Calculated properties

HSE06 gives the point defect P_i in α-Al2O3 (charge -1) a minimum phosphorus–oxygen separation r_min of 1.62 Å, a k_stretch(P–O) for the nearest O of 29.3 eV/Å², a minimum phosphorus–aluminum separation r_min of 2.09 Å, a k_stretch(P–Al) for the nearest Al of 21.1 eV/Å², a P–Al distance to the 2nd nearest Al atom of 2.19 Å and a P–Al stretching force constant for the 2nd nearest Al atom of 12.7 eV/Å².